DFT results

crystal & space group & system & theory & surface formation energy [J m-2] \\
\hline
tetragonal TiCu$_{2}$Al & No. 99 & (110) face, film thickness 10.3 Å & PET-OMAD-S (machine-learned potential) & 1.69 \\